Simulation summary

vdW-DF2 run on P2S5 (C2/c, no. 15), germanium substituting for phosphorus (Ge_P), 1 in 8 finished: net μ_spin per cell = 1.002 μ_B, maximum spin magnetic moment on a single atom = 0.332 μ_B
LAK run on CdSnTe2 (P4/mmm, no. 123) finished: density of states N(E) averaged over approximately E_F ± 0.4 eV = 0.211 states/eV per atom
AM05 run on beta-B2Mo (R-3m, no. 166), platinum substituting for molybdenum (Pt_Mo), 1 in 8 finished: density of states N(E) averaged over approximately E_F ± 0.4 eV = 0.370 states/eV per atom
HISS run on LaAu3Al3, (100) film, about 9 Å thick (on the ordered crystal's own axes) finished: E_vac − E_F = 4.14 eV
PBEsol0+SOC run on NbO6SnTa (C2, no. 5) finished: mixing energy relative to Ta2SnO6 and Nb2SnO6 in the C2/c structure = 0.363 meV per atom
DFT-LDA run on Ag4LaMg5 (P4/mmm, no. 123), neutral lanthanum vacancy (V_La), 40-atom cell, from the pure elements (remark: doubtful: it includes the strain energy of another functional's geometry) finished: defect formation energy = 1.37 eV
PET-OMAD-S (machine-learned potential) run on SrMgInAl2 (Imm2), Ca substituting for Sr, 1 in 9 finished: substitution energy = 0.21 eV
PET-OMAD-S (machine-learned potential) run on Rh2In2Sn (P-3m1) finished: elastic stiffness constant C44 = 48.40 GPa, ν_H = 0.326, v_L (polycrystal) = 4.408 km/s, v_t (polycrystal) = 2.238 km/s, θ_D from elastic constants = 280.4 K
HSE06 hybrid DFT run on Ge3SSeTe (P1), neutral S vacancy (site 1 of 2), 36-atom cell, from the pure elements finished: defect formation energy = 1.81 eV
DFT (PBEsol) run on PbAl2ZrO6 (P-3m1) finished: electron effective mass = 1.41 m_0
r2SCAN meta-GGA run on RhBiS (P213), Ni substituting for Rh, 12.5% Ni finished: lattice parameter a = 6.174 Å, average bond length at the dopant site (6 nearest neighbors) = 2.531 Å, change in average atomic volume = -0.541 %
r2SCAN meta-GGA run on BaSrTe2 (R3m), (11-20) surface, 11.7 Å film finished: E_vac − E_CBM = 2.10 eV
r2SCAN+SOC run on CGaZr2 (R3m, no. 160), germanium substituting for gallium (Ge_Ga), 1 in 7 finished: density of states N(E) averaged over approximately E_F ± 0.4 eV = 0.358 states/eV per atom
SevenNet-0 (machine-learned potential) run on Hf4TiCN4 (I4/m), neutral C-on-N antisite, 30-atom cell, from the pure elements finished: defect formation energy = 1.51 eV
HISS run on Ge2InMg3Pd2Ru (Amm2, no. 38) finished: volume per atom = 16.7 A^3/atom
r2SCAN+SOC run on AuBa2Mg(11-20) surface (R3m, no. 160), 19.0 Å film finished: E_vac − E_F = 2.66 eV